Task: estimate the r2SCAN+D3(BJ)-ATM result for intermetallic LaZn$_4$Ga$_2$ (P2/m, No. 10).
Answer: average volume per atom 17.7 Å³/atom

Task: estimate the DFT-HSE06 result for the (11-20) surface of Cd3Hg2SeTe4 (R3m) (9.1 Å film).
Answer: computed minimum direct energy gap 1.738 eV

Q: What does DFT-HSE06 give for intermetallic CaPtGa$_2$(010) (Cmcm, No. 63) (film 10.1 angstroms in thickness)?
A: The computed bandgap energy is 0.00 eV.

Q: What does TM give for intermetallic Sr$_2$AgBi(110) (Fm$\bar{3}$m, No. 225) (film 8.4 angstroms in thickness)?
A: The vacuum work function is 3.01 eV.

Task: estimate the DFT-r2SCAN result for a neutral Zn-site vacancy (site 3 of 3) in magnesium cadmium zinc oxide (Mg$_3$CdZn$_3$O$_7$) (R3m, No. 160) (42 atoms/cell).
Answer: average outward displacement of the defect's nearest neighbors 0.241 Å and maximum displacement of a host atom from its unrelaxed position 0.264 Å

Task: estimate the HSE06+SOC result for a sheet of CrGe2F6 (P-1) (1 layer).
Answer: computed bandgap energy 3.99 eV

Q: What does DFT (LDA) give for RbIF (I4/mmm, No. 139) (remark: doubtful: it includes the strain energy of another functional's geometry)?
A: The E$_f$ is -2.05 eV/atom.

Task: estimate the WC result for titanium platinum silicide (Ti$_2$PtSi$_2$) (P4/mbm, No. 127) (remark: doubtful: it includes the strain energy of another functional's geometry).
Answer: E$_f$ -0.95 eV/atom

Q: What does DFT-HSE06 give for the (001) surface of Ti3CuAl2 (P2/m) (20.5 Å film)?
A: The density of states N(E) averaged over approximately E$_F$ ± 0.2 eV is 0.775 states/eV per atom.

Q: What does SevenNet-l3i5 (machine-learned potential) give for ZrCrMo5P4 (Amm2)?
A: The shear sound speed (polycrystalline) is 2.933 km s⁻¹ and the Debye temperature Θ$_D$ from the average sound velocity is 400.5 K.

Task: estimate the DFT-HSE06 result for P on the Se site in rubidium sodium tantalum selenide (RbNa$_2$TaSe$_4$) (I$\bar{4}$2m, No. 121) (1/16 substitution) (remark: doubtful: the cells may differ in a second way, such as a distortion that only some of them made, so their differences needn't come from the stated change).
Answer: computed largest energy gap near the Fermi level 1.393 eV and computed energy separation between the highest filled and lowest empty states 1.393 eV

Task: estimate the PBEsol+DMFT result for intermetallic Co$_2$NiPt$_7$Cu$_6$ (P1, No. 1).
Answer: largest screened d-shell local moment in the paramagnetic phase 1.373 Bohr magnetons, largest instantaneous d-electron local moment 1.800 Bohr magnetons and quasi-particle mass in units of the bare band mass 2.251

Task: estimate the HSE12s result for Sr$_2$TiO$_3$F$_2$(100) (P4/nmm, No. 129) (film 3.8 angstroms in thickness) (remark: doubtful: it includes the strain energy of another functional's geometry).
Answer: surface formation energy 0.53 J/m²

Task: estimate the DFT-r2SCAN result for Se on the N site in Al$_6$C$_3$N$_2$ (R$\bar{3}$m, No. 166) (1/8 substitution).
Answer: cell parameter a 3.297 Å, c-axis lattice parameter 40.68 Å, mean dopant–neighbour distance over the 4 closest atoms 2.318 Å and change in cell volume per atom 3.554 %

Task: estimate the HISS result for hafnium titanium nitride (HfTiN) (P3m1, No. 156).
Answer: density of states N(E) averaged over approximately E$_F$ ± 0.4 eV 0.507 states/eV per atom

Task: estimate the HSE06+BSE result for pyrochlore Lu2Ge2O7 (Fd-3m).
Answer: reflectivity at 589 nm 12.12 % and index of refraction at 589 nm 2.068

Q: What does SOGGA11 give for a neutral Na vacancy (site 1 of 2) in Na2ScCrSe4 (P2/m) (32-atom cell, from the pure elements) (remark: doubtful: it includes the strain energy of another functional's geometry)?
A: The E$_{form}$ is 1.97 eV.

Q: What does DFT-PBEsol give for PbSnSSe (R3m, No. 160)?
A: The elastic stiffness c44 is 50.84 GPa, the Hill-averaged Poisson ratio is 0.264, the polycrystalline longitudinal elastic wave velocity v$_l$ is 3.791 km s⁻¹, the shear sound speed (polycrystalline) is 2.147 km s⁻¹ and the Debye temperature Θ$_D$ from the average sound velocity is 239.9 K.

Task: estimate the DFT-r2SCAN result for Mg$_2$SeTe (P4/mmm, No. 123).
Answer: average volume per atom 23.5 Å³/atom

Q: What does HISS give for intermetallic MnFe$_2$PtNi$_2$(110) (P4mm, No. 99) (film 7.4 angstroms in thickness) (remark: not the ground state; doubtful: the cells may be in different spin or electronic states, so their differences needn't come from the stated change)?
A: The net magnetization is 2.11 μ_B/atom.

Q: What does DFT-r2SCAN give for Lu on the In site in chalcopyrite copper indium ditelluride (1/8 substitution)?
A: The mean dopant–neighbour distance over the 4 closest atoms is 2.887 Å and the change in cell volume per atom is 0.744 %.

Task: estimate the r2SCAN+SOC result for a neutral N interstitial defect in intermetallic YPdAl$_5$ (P4/mmm, No. 123) (28 atoms/cell).
Answer: density of states N(E) averaged over approximately E$_F$ ± 0.4 eV 0.268 states/eV per atom

Q: What does MACE-MPA-0 (machine-learned potential) give for Y2IrNi (Amm2)?
A: The polycrystalline shear modulus in the Voigt-Reuss-Hill approximation is 34.04 GPa, the Young's modulus (Voigt–Reuss–Hill average) is 91.03 GPa, the Hill-averaged Poisson ratio is 0.337, the polycrystalline longitudinal elastic wave velocity v$_l$ is 4.074 km s⁻¹, the shear sound speed (polycrystalline) is 2.020 km s⁻¹ and the Debye temperature Θ$_D$ from the average sound velocity is 243.4 K.

Q: What does WC give for mercury magnesium telluride (HgMg$_3$Te$_4$) (Pmm2, No. 25)?
A: The E$_f$ is -0.66 eV/atom.